Q: What does harmonic transition-state theory on r2SCAN+rVV10//rev-vdW-DF2 give for the dissociation of adsorbed CoH(PF$_{3}$)$_{4}$ into adsorbed Co(PF$_{3}$)$_{4}$ and H on Co/Si-terminated CoSi(100) at a preadsorbed Si coverage of 12.8 nm⁻² (periodic surface cell of 1.56 square nanometres) (remark: the same calculation in rev-vdW-DF2 missed its lab check on clean surfaces' barriers; no saddle was found on the path; the slab's lower magnetic state isn't used)?
A: The 200 °C forward rate constant, log10(k/s⁻¹) is 6.0, the 300 °C forward rate constant, log10(k/s⁻¹) is 7.3, the 400 °C forward rate constant, log10(k/s⁻¹) is 8.3, the log10 of the reverse reaction rate per site in s⁻¹ at unit coverages and 300 °C is -1.0 and the common logarithm of the reaction probability per molecule striking the surface from the gas at 300 °C is -4.3.

Q: What does harmonic transition-state theory on rev-vdW-DF2 give for the reaction Rh(CH2CHCHCH2)(Cp)* → Rh(Cp)* + CH2CHCHCH2* on Rh(111) precovered with 7.6 CO per nm² (1.57 nm² cell) (remark: this method missed its lab check on clean surfaces' barriers; an adsorbate's ring lies on the surface, and has nearly left its metal; a lower path may have been missed; DFT didn't follow the whole path; may be too fast, as any rise to the separated fragments isn't counted)?
A: The 200 °C forward rate constant, log10(k/s⁻¹) is 0.9, the 300 °C forward rate constant, log10(k/s⁻¹) is 3.0 and the 400 °C forward rate constant, log10(k/s⁻¹) is 4.4.

Task: estimate the harmonic transition-state theory on rev-vdW-DF2 result for the decomposition of Ta(CH$_{3}$)$_{3}$Cl$_{2}$* to Ta(CH$_{2}$)(CH$_{3}$)$_{2}$Cl$_{2}$* + H* over silicon-terminated TaSi$_{2}$(10$\bar{1}$2) with preadsorbed tantalum (17.7 atoms/nm²) (periodic surface cell of 1.53 square nanometres) (remark: this method missed its lab check on clean surfaces' barriers; the surface itself rearranges; it may split as it lands; the layer has a lower arrangement that the search missed; may be too fast, as any rise to the separated fragments isn't counted).
Answer: 200 °C forward rate constant, log10(k/s⁻¹) 9.2, 300 °C forward rate constant, log10(k/s⁻¹) 10.1 and 400 °C forward rate constant, log10(k/s⁻¹) 10.8

Q: What does harmonic transition-state theory on optB88-vdW//rev-vdW-DF2 give for the decomposition of surface-bound CH$_{2}$ to surface-bound CH and H on Si-terminated IrSi(011) (b < a < c) bearing an Si precoverage of 7.6 per nm² (periodic surface cell of 1.57 square nanometres) (remark: the same calculation in rev-vdW-DF2 missed its lab check on clean surfaces' barriers)?
A: The 200 °C forward rate constant, log10(k/s⁻¹) is 0.0, the 300 °C forward rate constant, log10(k/s⁻¹) is 2.3, the 400 °C forward rate constant, log10(k/s⁻¹) is 4.0 and the log10 of the reverse reaction rate per site in s⁻¹ at unit coverages and 300 °C is -2.1.

Task: estimate the harmonic transition-state theory on r2SCAN+rVV10//rev-vdW-DF2 result for the bond-breaking step RuCl₄* → RuCl₃* + chlorine adatom on ruthenium (0001) with a preadsorbed NH density of 7.9 nm⁻² (A = 1.02 nm²) (remark: the same calculation in rev-vdW-DF2 missed its lab check on clean surfaces' barriers; no saddle, and the path may rise further; may be too fast, as any rise to the separated fragments isn't counted; may be bound too weakly, as this method favours another spin).
Answer: 200 °C forward rate constant, log10(k/s⁻¹) 11.1, 300 °C forward rate constant, log10(k/s⁻¹) 11.5, 400 °C forward rate constant, log10(k/s⁻¹) 11.7 and decadic logarithm of the reactive sticking coefficient at 300 °C in the absence of blocking by the layer 0.0

Q: What does harmonic transition-state theory on optB88-vdW//rev-vdW-DF2 give for the reaction cyclo[CH(CH3)CH2CH2CH2CH2]* → cyclo[C(CH3)CH2CH2CH2CH2]* + H* on Ir(100) (remark: the same calculation in rev-vdW-DF2 missed its lab check on barriers)?
A: The 200 °C forward rate constant, log10(k/s⁻¹) is 6.2, the 300 °C forward rate constant, log10(k/s⁻¹) is 7.3, the 400 °C forward rate constant, log10(k/s⁻¹) is 8.1, the log10 of the reverse reaction rate per site in s⁻¹ at unit coverages and 300 °C is 5.6 and the common logarithm of the reaction probability per molecule striking the surface from the gas at 300 °C is -1.2.

Task: estimate the harmonic transition-state theory on RPBE//rev-vdW-DF2 result for the reaction Al(N(CH3)2)3* → Al(N(CH3)2)2* + N(CH3)2* on Al-terminated θ-CuAl2(001) precovered with 2.2 Me-amd per nm² (1.83 nm² cell, Me-amd: N,N'-dimethylacetamidinate) (remark: the layer rearranges into a higher form than its reference, and a lower one may exist; the layer has a lower arrangement that the search missed; may be too fast, as any rise to the separated fragments isn't counted; the reactant is unbound in this method, so this means little).
Answer: 200 °C forward rate constant, log10(k/s⁻¹) 0.3, 300 °C forward rate constant, log10(k/s⁻¹) 2.6 and 400 °C forward rate constant, log10(k/s⁻¹) 4.2

Task: estimate the harmonic transition-state theory on optB88-vdW//rev-vdW-DF2 result for the reaction SiH2I2* → SiHI2* + H* on Si-terminated tetragonal MoSi2(112) precovered with 9.7 CO per nm² (1.24 nm² cell) (remark: the same calculation in rev-vdW-DF2 missed its lab check on clean surfaces' barriers; the surface itself rearranges; the layer rearranges into a lower form than its reference; an adsorbed state may be short-lived; the layer has a lower arrangement that the search missed; counts from the reactant's rearranged layer; the top may be too high, as its layer is in a higher form than the reactant's; may include a further rebuilding of the surface).
Answer: 200 °C forward rate constant, log10(k/s⁻¹) -26.9, 300 °C forward rate constant, log10(k/s⁻¹) -19.9 and 400 °C forward rate constant, log10(k/s⁻¹) -14.9

Q: What does harmonic transition-state theory on r2SCAN+rVV10//rev-vdW-DF2 give for the reaction SiCl4* → SiCl3* + Cl* on Si-terminated CoSi2(111) precovered with 3.4 (EtCp) per nm² (1.49 nm² cell) (remark: the same calculation in rev-vdW-DF2 missed its lab check on clean surfaces' barriers; the layer has a lower arrangement that the search missed; the barrier may be too low, as DFT didn't follow the whole path; may be too fast, as any rise to the separated fragments isn't counted)?
A: The 200 °C forward rate constant, log10(k/s⁻¹) is -7.6, the 300 °C forward rate constant, log10(k/s⁻¹) is -4.0, the 400 °C forward rate constant, log10(k/s⁻¹) is -1.4 and the decadic logarithm of the reactive sticking coefficient at 300 °C in the absence of blocking by the layer is -16.6.

Task: estimate the harmonic transition-state theory on optB88-vdW//rev-vdW-DF2 result for Si$_{2}$Cl$_{6}$* splitting into 2 SiCl$_{3}$* on Si-terminated NbSi$_{2}$(10$\bar{1}$2) precovered with 3.9 Si per nm² (periodic surface cell of 1.53 square nanometres) (remark: the same calculation in rev-vdW-DF2 missed its lab check on clean surfaces' barriers; the search may have missed a lower arrangement of the layer; DFT didn't follow the whole path).
Answer: 200 °C forward rate constant, log10(k/s⁻¹) 8.0, 300 °C forward rate constant, log10(k/s⁻¹) 8.7, 400 °C forward rate constant, log10(k/s⁻¹) 9.2 and common logarithm of the reaction probability per molecule striking the surface from the gas at 300 °C -2.1

Task: estimate the harmonic transition-state theory on RPBE//rev-vdW-DF2 result for the reaction HfCpCl3* → HfCpCl2* + Cl* on Si-terminated HfSi(210) (axes b < c < a).
Answer: 200 °C forward rate constant, log10(k/s⁻¹) 7.2, 300 °C forward rate constant, log10(k/s⁻¹) 8.2, 400 °C forward rate constant, log10(k/s⁻¹) 8.8, log10 of the reverse reaction rate per site in s⁻¹ at unit coverages and 300 °C 1.7 and common logarithm of the reaction probability per molecule striking the surface from the gas at 300 °C -7.4

Q: What does harmonic transition-state theory on RPBE//rev-vdW-DF2 give for the reaction CH2NH2* → CH2NH* + H* on Ni/Si-terminated NiSi(010) (axes b < a < c)?
A: The 200 °C forward rate constant, log10(k/s⁻¹) is 4.5, the 300 °C forward rate constant, log10(k/s⁻¹) is 6.0, the 400 °C forward rate constant, log10(k/s⁻¹) is 7.1 and the log10 of the reverse reaction rate per site in s⁻¹ at unit coverages and 300 °C is 3.6.

Task: estimate the harmonic transition-state theory on rev-vdW-DF2 result for CH$_{2}$OH* → CHOH* + H* on the Si/Ti-terminated C54-TiSi$_{2}$(131) surface (lattice parameters a < b < c) (remark: this method missed its lab check on barriers).
Answer: 200 °C forward rate constant, log10(k/s⁻¹) 4.6, 300 °C forward rate constant, log10(k/s⁻¹) 6.0, 400 °C forward rate constant, log10(k/s⁻¹) 7.0 and log10 of the reverse reaction rate per site in s⁻¹ at unit coverages and 300 °C 7.3

Q: What does harmonic transition-state theory on r2SCAN+rVV10//rev-vdW-DF2 give for dissociation of adsorbed N(CH$_{3}$)$_{2}$ into CH$_{3}$NCH$_{2}$* and H* on Al-terminated NiAl(100) (remark: the same calculation in rev-vdW-DF2 missed its lab check on barriers; the barrier may be too low, as DFT didn't follow the whole path)?
A: The 200 °C forward rate constant, log10(k/s⁻¹) is 5.0, the 300 °C forward rate constant, log10(k/s⁻¹) is 6.5, the 400 °C forward rate constant, log10(k/s⁻¹) is 7.5 and the log10 of the reverse reaction rate per site in s⁻¹ at unit coverages and 300 °C is 0.8.

Q: What does harmonic transition-state theory on optB88-vdW//rev-vdW-DF2 give for the reaction WOCl4* → WCl4* + O* on Si-terminated tetragonal WSi2(112) precovered with 5.6 I per nm² (1.24 nm² cell) (remark: the same calculation in rev-vdW-DF2 missed its lab check on clean surfaces' barriers; the surface itself rearranges; the layer rearranges into a higher form than its reference, and a lower one may exist; the layer has a lower arrangement that the search missed; the barrier may be too high, as the path starts above the reactants' lowest state; may include a further rebuilding of the surface; may be too fast, as any rise to the separated fragments isn't counted)?
A: The 200 °C forward rate constant, log10(k/s⁻¹) is 0.4, the 300 °C forward rate constant, log10(k/s⁻¹) is 2.6 and the 400 °C forward rate constant, log10(k/s⁻¹) is 4.0.

Task: estimate the harmonic transition-state theory on RPBE//rev-vdW-DF2 result for the reaction Al(CH3)2Cl* → Al(CH3)2* + Cl* on Al-terminated RuAl(100) precovered with 1.9 dmbd per nm² (1.61 nm² cell, dmbd: 2,3-dimethylbutadiene) (remark: the barrier may be too high, as the path starts above the reactants' lowest state; the saddle has no imaginary mode on a rigid slab; may be too fast, as any rise to the separated fragments isn't counted).
Answer: 200 °C forward rate constant, log10(k/s⁻¹) 11.1, 300 °C forward rate constant, log10(k/s⁻¹) 11.4, 400 °C forward rate constant, log10(k/s⁻¹) 11.7 and decadic logarithm of the reactive sticking coefficient at 300 °C in the absence of blocking by the layer -8.4

Q: What does harmonic transition-state theory on RPBE//rev-vdW-DF2 give for dissociation of adsorbed MoOI$_{4}$ into MoOI$_{3}$* and I* on Si-terminated Mo$_{5}$Si$_{3}$(110)?
A: The 200 °C forward rate constant, log10(k/s⁻¹) is 12.0, the 300 °C forward rate constant, log10(k/s⁻¹) is 12.1, the 400 °C forward rate constant, log10(k/s⁻¹) is 12.1, the log10 of the reverse reaction rate per site in s⁻¹ at unit coverages and 300 °C is 1.3 and the common logarithm of the reaction probability per molecule striking the surface from the gas at 300 °C is 0.0.

Q: What does harmonic transition-state theory on rev-vdW-DF2 give for the reaction NiCp(NO)* → Ni(NO)* + (Cp)* on Ni-terminated δ-Ni2Si(100) (axes b < a < c) precovered with 13.4 Si per nm² (periodic surface cell of 1.05 square nanometres) (remark: this method missed its lab check on clean surfaces' barriers; an adsorbed state may be short-lived; the barrier may be too high, as the path starts above the reactants' lowest state; the surface itself rearranges; DFT didn't follow the whole path; may be too fast, as any rise to the separated fragments isn't counted)?
A: The 200 °C forward rate constant, log10(k/s⁻¹) is -2.7, the 300 °C forward rate constant, log10(k/s⁻¹) is 0.1 and the 400 °C forward rate constant, log10(k/s⁻¹) is 2.1.

Q: What does harmonic transition-state theory on rev-vdW-DF2 give for the reaction AlH3(N(CH3)3)* → AlH3* + N(CH3)3* on Al/Ir-terminated IrAl(110) precovered with 15.6 Ir per nm² (1.02 nm² cell) (remark: this method missed its lab check on clean surfaces' barriers; a bond is so stretched that an adsorbate may be little more than its pieces; an adsorbed state may be short-lived; it may split as it lands; no saddle, and the path may rise further; may be too fast, as any rise to the separated fragments isn't counted)?
A: The 200 °C forward rate constant, log10(k/s⁻¹) is -5.1, the 300 °C forward rate constant, log10(k/s⁻¹) is -1.8 and the 400 °C forward rate constant, log10(k/s⁻¹) is 0.5.

Q: What does harmonic transition-state theory on r2SCAN+rVV10//rev-vdW-DF2 give for the reaction Hf(NH2)CpCl2* → Hf(HCl)Cp(NH)Cl* on Hf/N-terminated HfN(100) (remark: the same calculation in rev-vdW-DF2 missed its lab check on barriers; probably too high; no saddle, and the path may rise further)?
A: The 200 °C forward rate constant, log10(k/s⁻¹) is -14.2, the 300 °C forward rate constant, log10(k/s⁻¹) is -9.1, the 400 °C forward rate constant, log10(k/s⁻¹) is -5.5 and the log10 of the reverse rate coefficient in s⁻¹ at 300 °C is 10.4.

Task: estimate the harmonic transition-state theory on optB88-vdW//rev-vdW-DF2 result for the CH$_{2}$CH* → C$_{2}$H$_{2}$* + H* step on ZrSi$_{2}$(021) with Si termination and axes c < a < b (remark: the same calculation in rev-vdW-DF2 missed its lab check on barriers).
Answer: 200 °C forward rate constant, log10(k/s⁻¹) 4.1, 300 °C forward rate constant, log10(k/s⁻¹) 5.6, 400 °C forward rate constant, log10(k/s⁻¹) 6.7 and log10 of the reverse reaction rate per site in s⁻¹ at unit coverages and 300 °C 6.1

Q: What does harmonic transition-state theory on RPBE//rev-vdW-DF2 give for the reaction Al(CH3)3* → Al(CH3)2* + CH3* on Mo(110) precovered with 4.5 N(CH3)2 per nm² (1.12 nm² cell) (remark: the layer rearranges into a higher form than its reference, and a lower one may exist; the barrier may be far too high, as the top wasn't joined to the reactant; no saddle, as the path falls straight to the products; may be too fast, as any rise to the separated fragments isn't counted; the reactant is unbound in this method, so this means little)?
A: The 200 °C forward rate constant, log10(k/s⁻¹) is -23.2, the 300 °C forward rate constant, log10(k/s⁻¹) is -17.7 and the 400 °C forward rate constant, log10(k/s⁻¹) is -13.8.

Task: estimate the harmonic transition-state theory on rev-vdW-DF2 result for the reaction SiH3Cl* → SiH3* + Cl* on Si-terminated Mo3Si(110) precovered with 3.7 PF3 per nm² (1.35 nm² cell) (remark: this method missed its lab check on clean surfaces' barriers; the layer rearranges into a higher form than its reference, and a lower one may exist).
Answer: 200 °C forward rate constant, log10(k/s⁻¹) 8.6, 300 °C forward rate constant, log10(k/s⁻¹) 9.3, 400 °C forward rate constant, log10(k/s⁻¹) 9.8, log10 of the reverse reaction rate per site in s⁻¹ at unit coverages and 300 °C 8.4 and decadic logarithm of the reactive sticking coefficient at 300 °C in the absence of blocking by the layer -0.5

Task: estimate the harmonic transition-state theory on r2SCAN+rVV10//rev-vdW-DF2 result for the reaction AlH(CH3)2* → Al(CH3)2* + H* on Al/Co-terminated CoAl(110) precovered with 14.3 Al per nm² (0.91 nm² cell) (remark: the same calculation in rev-vdW-DF2 missed its lab check on clean surfaces' barriers; it may split as it lands; the slab's lower magnetic state isn't used).
Answer: 200 °C forward rate constant, log10(k/s⁻¹) 11.1, 300 °C forward rate constant, log10(k/s⁻¹) 11.6 and 400 °C forward rate constant, log10(k/s⁻¹) 11.9

Task: estimate the harmonic transition-state theory on r2SCAN+rVV10//rev-vdW-DF2 result for the reaction Pt(CH3)3(Cp)* + H* → Pt(CH3)3* + CpH* on Pt(111) (remark: the same calculation in rev-vdW-DF2 missed its lab check on barriers; only an estimate, as no saddle converged).
Answer: log10 of the forward reaction rate per site in s⁻¹ at unit coverages and 200 °C 6.6, log10 of the forward reaction rate per site in s⁻¹ at unit coverages and 300 °C 7.9, log10 of the forward reaction rate per site in s⁻¹ at unit coverages and 400 °C 8.8 and log10 of the reverse reaction rate per site in s⁻¹ at unit coverages and 300 °C -11.1

Task: estimate the harmonic transition-state theory on rev-vdW-DF2 result for the reaction Al(CH3CH(CH2)CH3)(acac)* → Al(acac)* + CH3CH(CH2)CH3* on Al/Cu-terminated η2-CuAl(001) (axes b < c < a) (acac: acetylacetonate) (remark: this method missed its lab check on barriers; the barrier may be too low, as DFT didn't follow the whole path; a much lower path may exist).
Answer: 200 °C forward rate constant, log10(k/s⁻¹) -4.6, 300 °C forward rate constant, log10(k/s⁻¹) -1.3, 400 °C forward rate constant, log10(k/s⁻¹) 1.0 and log10 of the reverse reaction rate per site in s⁻¹ at unit coverages and 300 °C 2.6

Task: estimate the harmonic transition-state theory on RPBE//rev-vdW-DF2 result for the reaction CH3CH(CH3)CH3* → CH3CH(CH2)CH3* + H* on Al-terminated γ-TiAl(110) precovered with 4.4 Al(CH3) per nm² (1.37 nm² cell) (remark: the reactant is unbound in this method, so this means little).
Answer: 200 °C forward rate constant, log10(k/s⁻¹) -9.9, 300 °C forward rate constant, log10(k/s⁻¹) -6.1 and 400 °C forward rate constant, log10(k/s⁻¹) -3.4

Q: What does harmonic transition-state theory on rev-vdW-DF2 give for the reaction AlH2(Me-amd)* → AlH2* + Me-amd* on Cu(111) (Me-amd: N,N'-dimethylacetamidinate) (remark: this method missed its lab check on barriers; DFT didn't follow the whole path)?
A: The 200 °C forward rate constant, log10(k/s⁻¹) is 6.9, the 300 °C forward rate constant, log10(k/s⁻¹) is 8.0, the 400 °C forward rate constant, log10(k/s⁻¹) is 8.8 and the common logarithm of the reaction probability per molecule striking the surface from the gas at 300 °C is -1.6.

Q: What does harmonic transition-state theory on optB88-vdW//rev-vdW-DF2 give for the reaction SiH3Cl* → SiH2Cl* + H* on Si-terminated PtSi(011) (axes b < a < c) precovered with 3.8 CH3 per nm² (periodic surface cell of 1.58 square nanometres) (remark: the same calculation in rev-vdW-DF2 missed its lab check on clean surfaces' barriers)?
A: The 200 °C forward rate constant, log10(k/s⁻¹) is 8.9, the 300 °C forward rate constant, log10(k/s⁻¹) is 9.3, the 400 °C forward rate constant, log10(k/s⁻¹) is 9.6 and the log10 of the reverse reaction rate per site in s⁻¹ at unit coverages and 300 °C is -0.2.

Task: estimate the harmonic transition-state theory on RPBE//rev-vdW-DF2 result for AlI$_{3}$* dissociation to AlI$_{2}$* + I* on the (110) face of Al-terminated Al$_{3}$Ti carrying 3.6 CH$_{3}$CH(CH$_{3}$)O per nm² (periodic surface cell of 1.4 square nanometres) (remark: the layer rearranges into a higher form than its reference, and a lower one may exist; an adsorbed state may be short-lived; it may split as it lands; the saddle has no imaginary mode on a rigid slab; may be too fast, as any rise to the separated fragments isn't counted; the reactant is unbound in this method, so this means little).
Answer: 200 °C forward rate constant, log10(k/s⁻¹) 13.0, 300 °C forward rate constant, log10(k/s⁻¹) 12.9 and 400 °C forward rate constant, log10(k/s⁻¹) 12.7